Al$_{36}$Ga$_{12}$N$_{48}$:Ge; VASP (PBEsol, Makov-Payne); (+1/−1) charge transition level (CTL) depth -0.111 eV; correlation energy (U) 0.322 eV
S in strained Al$_{40}$Ga$_{8}$N$_{48}$ (ε = −1%); VASP (PBEsol, Makov-Payne); (+1/−1) charge transition level (CTL) depth -0.297 eV; correlation energy (U) 0.699 eV; optical ionisation energy (E$_{opt}$) 0.651 eV
Sn in Al20Ga28N48 at −1% strain; HSE (32% exact exchange) with Kumagai-Oba charge correction; (+1/−1) charge transition level (CTL) depth 0.210 eV; correlation energy (U) -0.129 eV; optical ionisation energy (E$_{opt}$) 1.74 eV
Ge in strained Al$_{12}$Ga$_{36}$N$_{48}$ (ε = +1.35%); VASP (PBEsol, Makov-Payne); (+1/−1) charge transition level (CTL) depth -0.997 eV; optical ionisation energy (E$_{opt}$) 0.448 eV
Al$_{48}$N$_{48}$:Se; VASP (PBEsol, Makov-Payne); (+1/−1) charge transition level (CTL) depth -0.0913 eV; optical ionisation energy (E$_{opt}$) 0.608 eV
Al$_{40}$Ga$_{6}$In$_{2}$N$_{48}$:Sn; HSE (32% exact exchange) with Kumagai-Oba charge correction; (+1/−1) charge transition level (CTL) depth 0.711 eV; correlation energy (U) -0.308 eV; optical ionisation energy (E$_{opt}$) 2.11 eV
Al$_{39}$Ga$_{4}$In$_{5}$N$_{48}$:S; our DFT code (r2SCAN, Freysoldt); (+1/−1) charge transition level (CTL) depth -0.297 eV; optical ionisation energy (E$_{opt}$) 0.626 eV
Se in strained Al$_{31}$Ga$_{16}$B$_{1}$N$_{48}$ (ε = −1%); HSE (32% exact exchange) with Kumagai-Oba charge correction; (+1/−1) charge transition level (CTL) depth 0.492 eV; correlation energy (U) 0.111 eV; optical ionisation energy (E$_{opt}$) 1.36 eV